reaction Ru(dmbd)(CO)3* → Ru(dmbd)(CO)2* + CO* on Ru(0001) precovered with 10.1 H per nm², 1.59 nm² cell, dmbd: 2,3-dimethylbutadiene by optB88-vdW//rev-vdW-DF2 (remark: the same calculation in rev-vdW-DF2 missed its lab check on clean surfaces' barriers; a ligand is bound by another atom than usual; the search may have missed a lower arrangement of the layer) => transition-state energy relative to the adsorbed reactant 0.17 eV
fragmentation of adsorbed Al(CH3)2F into Al(CH3)F and CH3 adspecies on Al-terminated Ni2Al3(10-11) by optB88-vdW//rev-vdW-DF2 (remark: the same calculation in rev-vdW-DF2 missed its lab check) => transition-state energy relative to the adsorbed reactant 0.31 eV, ETS relative to the gas-phase reactant -1.51 eV